hybrid DFT (HSE06) run on orthorhombic Sr3InBi3 (Pnma, no. 62) finished: calculated electronic band gap = 0.12 eV
hybrid DFT (HSE06) run on monoclinic Sc4N2S3 (C2/m, no. 12) finished: calculated electronic band gap = 2.42 eV